DFT results

- the gas-phase dissociative ionization e⁻ + HfI(NMe2)2 → HfI(NMe2) + NMe2⁺ + 2 e⁻: PBE0-D3(BJ)//ωB97X-D3(BJ) (remark: not checked against measurements; a ground state's spin is unsure; the ion is taken intact, though it has a lower isomer) thermochemical threshold at 0 K 12.66 eV
- diamond cubic Si [Fd-3m, no. 227], (F<sub>i</sub>–Pt<sub>Si</sub>) defect complex, charge +1, Cs but nearly C3v symmetry, atom: the defect's F, with 1 Si as neighbours: r²SCAN (remark: further local modes may be missing) on-site force constant along the stiffest axis (all other atoms fixed) 28.3 eV/Å², self-force constant along the middle principal axis with the rest of the lattice frozen 1.12 eV/Å², on-site force constant along the softest direction (all other atoms fixed) 1.09 eV/Å²
- Ti in place of one Rh atom 4.3 Å below the Al/Rh-terminated RhAl(110) surface: RPBE on rescaled rev-vdW-DF2 geometries (remark: the same calculation in rev-vdW-DF2 missed its lab check on pure metals) ΔE<sub>sub</sub> (Ti from Ti(s), Rh to Rh(s)) 2.32 eV
- gas-phase reaction Ca(dmamp)2 → Ca(dmamp) + dmamp, dmamp: 1-dimethylamino-2-methyl-2-propoxo: r²SCAN-D4//PBE0-D3(BJ) (remark: not checked against measurements) bond dissociation enthalpy, ΔH_298 412.2 kJ/mol